DFT results

Ag3Rh3Cu6Al4 (Cm) by DFT (r2SCAN) (remark: without LO-TO splitting) => highest optical phonon frequency at Γ 355 cm⁻¹
ordered K₀.₅Na₀.₅CuC₂ (P4/mmm, #123) by DFT (PBEsol) => calculated Eg 1.4 eV
BYNO (Ba₂YNbO₆) (Fm3̄m, #225), +1.6% biaxial strain in the (001) plane by DFT (PBEsol) (remark: doubtful) => orientationally averaged effective hole mass (harmonic average) 1.427 m0
C20H8Cl4N2 (P21/c), at 4 GPa by rVV10 (remark: without LO-TO splitting) => highest optical phonon frequency at Γ 3186 cm⁻¹